First-principles data

With DFT (PBEsol), we obtain for Al2LaRh3 (P6/mmm) (constrained to the LaAg3Al2 lattice) a Drude plasma energy (mean over directions) of 4.931 eV, a Drude plasma energy (in the basal plane) of 3.447 eV, a Drude plasma energy (along c) of 7.014 eV, a resistivity times mean free path, ρλ (mean over directions) of 10.68 10⁻¹⁶ Ω m², a resistivity times mean free path, ρλ (in the basal plane) of 18.29 10⁻¹⁶ Ω m² and a resistivity times mean free path, ρλ (along c) of 5.827 10⁻¹⁶ Ω m².
With HSE06 hybrid DFT, we obtain for Ba2HfO6Zr (P4/mmm) a calculated band gap of 4.85 eV.
With PET-OMat-S (machine-learned potential), we obtain for AuMgNNi2 (P4/mmm) a formation energy of -0.24 eV/atom.
With r2SCAN meta-GGA, we obtain for N4NbZr3 (Pmmm) a formation energy of -1.74 eV/atom.